Simulation summary

With r2SCAN with half a core hole, we obtain for an O atom (neighbours Ga at 1.84 Å (which has 4 O), In at 2.10 Å (6 O), In at 2.20 Å (5 O)) in amorphous InGaZnO4 (melt-quench model no. 5, without defects, 1 eV smearing, energy calibration from the experimental ZnO peak position) (remark: such values missed their lab check; a learned potential made the glass) an onset of the O K-edge absorption (where the cross-section reaches 0.25 Mb) of 531.84 eV, a centroid of the O K-edge absorption (over 528 to 548 eV) of 538.69 eV, a peak energy of the O K-edge absorption (1st of 4 peaks) of 534.1 eV, a peak energy of the O K-edge absorption (2nd of 4 peaks) of 535.7 eV, a peak energy of the O K-edge absorption (3rd of 4 peaks) of 537.3 eV and a peak energy of the O K-edge absorption (4th of 4 peaks) of 544.2 eV.